DFT results

Within LAK on r2SCAN geometries, an O atom (bonded to 4 Ga; 3.08 Å from the defect) at an O vacancy holding two H (charge +2; as one H on metal and a hydroxyl; the missing O was bonded to 3 Ga; nearest metals Ga at 1.8 Å, Ga at 1.9 Å, Ga at 2.2 Å, Ga at 2.8 Å and Ga at 2.9 Å) in amorphous form of Ga₂O₃ (remark: such values missed their lab check; a learned potential made the glass) is found to have a quadrupole coupling C_Q of ¹⁷O of -2.07 MHz. Within harmonic transition-state theory on r2SCAN+rVV10//rev-vdW-DF2, the bond scission of adsorbed CHNCH that gives HCN* and CH* on the Si-terminated (111) surface of CoSi₂ (remark: the same calculation in rev-vdW-DF2 missed its lab check on barriers) is found to have a log10 of the forward rate constant in s⁻¹ (200 °C) of 2.0, a log10 of the forward rate constant in s⁻¹ (300 °C) of 3.9, a log10 of the forward rate constant in s⁻¹ (400 °C) of 5.2 and a log10 of the backward rate constant in s⁻¹ (300 °C, per site at unit coverages) of 5.2. Within transition-state theory on HSE06-D3(BJ)//r2SCAN+rVV10, the reaction [C2H3O2]* + Ru(cymene)(chd) → [C2H3O2]Ru(cymene)* + chd (Ru(cymene)(chd) = (1,3-cyclohexadiene)(p-cymene)ruthenium) at a full inhibitor layer of acetic acid (bound by AcOH + NH2* → C2H3O2* + NH3; 4.3 per nm²), less one molecule per cell, on amorphous Si₃N₄ surface with 4.3 NH₂ nm⁻² and 4.3 NH nm⁻² (1.16 nm² supercell, gas pressure 10 Pa) (remark: not checked against measurements; from a constrained structure, not a true saddle; its edge-sharing tetrahedra may be unusually reactive; one patch of a glass that a learned potential made; the slab has a lower form; the true top may be higher; with estimated vibrations) is found to have a log10 of the net rate per site in s⁻¹, ignoring competing reactions (150 °C) of -28.8, a log10 of the net rate per site in s⁻¹, ignoring competing reactions (250 °C) of -23.5 and a log10 of the net rate per site in s⁻¹, ignoring competing reactions (350 °C) of -19.8. Within DD-RSH-CAM, Na at the In position in AlIn₃As₄ [P-43m] (alloy with an ordered atomic arrangement) (remark: may be too deep; a charge may not be stable) is found to have an emission width at 300 K (electron capture at charge -1) of 0.27 eV. the reaction Ru(EtCp)(dmpd)* → Ru(CH3C(CH)CHC(CH2)CH3)(EtCp)* + H* on Ru(0001) precovered with 1.3 dmpd per nm² (1.59 nm² cell, dmpd: 2,4-dimethylpentadienyl) was studied in rev-vdW-DF2 (remark: this method missed its lab check on clean surfaces' barriers; any barrier to entering the layer is left out), where its energy of the transition state relative to the gas-phase reactant equals -0.49 eV. lone nickel adatom on suspended monolayer 1H-WSe₂ with one W and three of its coordinating Se atoms missing, cut from the upper surface was studied in r2SCAN+rVV10 (remark: not checked against measurements; the atom falls into the opening, which then holds it; leaving the opening costs more), where its barrier to pass through the sheet from where it lands (from above) equals 0.00 eV and its barrier to pass through the sheet from where it lands (from below) equals 0.00 eV. the formation of [PO₃(OH)]²⁻(aq) and H⁺(aq) from [PO₂(OH)₂]⁻(aq) was studied in LC-ωPBE-D3(BJ)/SMD//B3LYP-D4 with no outer waters and a literature proton hydration energy (remark: the same calculation in ωB97M-V/SMD missed its lab check; the method's mean absolute error on like measurements is 4.1 log units), where its pKa at 25 °C equals 13.7. A Ga atom (bonded to 5 O at 1.82 to 2.03 Å) in amorphous In-Ga oxide (In:Ga = 1:2) (defect-free, quenched sample 1) was studied in r²SCAN (remark: such values missed their lab check; a learned potential made the glass), where its quadrupole coupling C_Q of ⁷¹Ga equals -35.6 MHz and its field-gradient asymmetry η equals 0.61. Within transition-state theory on optB88-vdW//r2SCAN+rVV10, the reaction [C5H7O2]* + MoO2Br2 → Br* + [C5H7O2]MoO2Br* at a full inhibitor layer of acetylacetone (enol) (bound by Hacac → C5H7O2* + ½ H2; 3.3 per nm²) on bare Mo(110) (1.54 nm² cell, gas at 10 Pa) (remark: not checked against measurements; from a constrained structure, not a true saddle; the adsorbed precursor is ionized, so this holds only at about one per cell; the true top may be higher; with estimated vibrations) is found to have a log10 of the rate constant of the reaction from the adsorbed state in s⁻¹ (400 °C) of 2.1. Within r2SCAN+rVV10, the band of the Sn-F stretch of F bonded to Sn (6 modes per cell) on fluorinated rutile SnO2(110), with 4.7 terminal F and 4.7 bridging F per nm² (A_cell = 1.3 nm²) (remark: not checked against measurements) is found to have an infrared intensity (per cell, field normal to the surface) of 150 km/mol. Slip by 1/6[11-2] on the (111) plane in Si [Fd-3m] (slip between the closely spaced atomic planes (glide set)) was studied in LDA on r2SCAN geometries (remark: not checked against measurements), where its unstable stacking fault energy (relaxed only along the normal) equals 1776 mJ/m² and its fault energy after the whole slip (relaxed only along the normal) equals 36.2 mJ/m². Within HSE06 ΔSCF on r2SCAN+rVV10 geometries, a B atom (bonded to 3 Cl, and to O of the surface) of intact adsorbed BCl3 on amorphous HfO₂ with 6.7 OH groups/nm² (coverage 0.84 × 10¹⁴ cm⁻²) (remark: its lab check passed, but had no case like this; one small patch, and a learned potential made the glass; a bond of the surface opens) is found to have a core-level B 1s binding energy (from the vacuum level of the adsorbate-free surface, calibrated to one measured line) of 197.38 eV. Within ωB97M-V/C-PCM//B3LYP-D4 with no outer waters and a literature proton hydration energy, the acid dissociation equilibrium C₂H₃N₃ ⇌ H⁺ + C₂H₂N₃⁻ in aqueous solution (ligand, in any protonation state: 1,2,3-triazole) (remark: the same calculation in ωB97M-V/SMD missed its lab check) is found to have a pKa at 25 °C of 11.6. An In atom (bonded to 5 O at 2.07 to 2.32 Å) (the higher in coupling of 2 such) in amorphous In-Ga-Zn oxide (In:Ga:Zn = 2:1:1) (defect-free, quenched sample 7) was studied in HSE06 on r2SCAN geometries (remark: such values missed their lab check, which had only other elements; a learned potential made the glass; the sign means little, as η is near 1), where its quadrupole coupling C_Q of ¹¹⁵In equals 94 MHz. Slip by 1/2[1-10] on the (111) plane in Ge [Fd-3m] (shuffle-type slip, interplanar direction compressed by 3%, energy counted with the work against the fixed normal stress) was studied in PBEsol on r2SCAN geometries (remark: not checked against measurements), where its unstable stacking fault energy (relaxed only along the normal) equals 1218 mJ/m². Tris(tert-butoxy)(hydroxy)silane adsorbed on amorphous SiO₂ with 4.1 OH/nm² (slab cell with a surface area of 1.45 nm²) was studied in r2SCAN+rVV10 (remark: one patch of a glass that a learned potential made; the slab has a lower form), where its change in the cell's dipole moment on adsorption (positive if its positive end points outward) equals 0.32 e Å, its zero-point correction to the adsorption energy equals 0.05 eV and its harmonic entropy of adsorption (250 °C, 1 bar) equals -227 J/(mol K).